First-principles data

Compound	Space group	Method	Phonon-limited resistivity at 300 K [μΩ cm]	Phonon-limited mean free path of electrons at 300 K [nm]
orthorhombic Ni4PdPt	Amm2	phonons alone in PBEsol, with the spins held in order, at 300 K	4.21	39.6